Computed values

pristine Ir(111), ordered monolayer of the thiol C11H24S (R-SH → RS* + ½ H2, R = undecyl), 5.24 molecules per nm², 1 per cell
functional: rev-vdW-DF2
remark: not checked against measurements
work function of the uncoated surface: 5.79 eV

pristine Al(111), ordered monolayer of the thiol C11H24S (R-SH → RS* + ½ H2, R = undecyl), 4.84 molecules per nm², 1 per cell
functional: rev-vdW-DF2
remark: not checked against measurements
work function of the uncoated surface: 4.32 eV

unmodified RuO$_2$ (110) surface, ordered monolayer of the thiol C18H38S (R-SH → RS* + H*, R = octadecyl, H* on a surface anion), 5.1 molecules per nm², 2 per cell
functional: BEEF-vdW on rev-vdW-DF2 geometries
remark: not checked against measurements; r2SCAN+rVV10's magnetism here may be an artefact
work function of the uncoated surface: 5.78 eV

pristine Pt(111), ordered monolayer of the phosphonic acid C10H6F17O3P (R-PO(OH)2 → RPO3* + H2, R = 1H,1H,2H,2H-perfluorodecyl), 3.75 molecules per nm², 1 per cell
functional: optB88-vdW on rev-vdW-DF2 geometries
remark: not checked against measurements; noisy by about 0.05 eV
work function of the uncoated surface: 6.00 eV

bare Cu(110), ordered monolayer of the amine C8H19N (R-NH2 → RNH2*, R = octyl), 5.58 molecules per nm², 1 per cell
functional: r²SCAN+rVV10 on rev-vdW-DF2 geometries
remark: not checked against measurements
work function of the uncoated surface: 4.55 eV

bare Ta(110), ordered monolayer of the carboxylic acid C12H22O2 (R-COOH → RCOO* + ½ H2, R = undec-10-enyl), 4.35 molecules per nm², 1 per cell
functional: BEEF-vdW on rev-vdW-DF2 geometries
remark: not checked against measurements
work function of the uncoated surface: 5.01 eV

pristine Ag(111), ordered monolayer of the phosphonic acid C6H7O3P (R-PO(OH)2 → RPO3H* + ½ H2, R = phenyl), 4.63 molecules per nm², 2 per cell
functional: optB88-vdW on rev-vdW-DF2 geometries
remark: not checked against measurements; noisy by about 0.05 eV
work function of the uncoated surface: 4.79 eV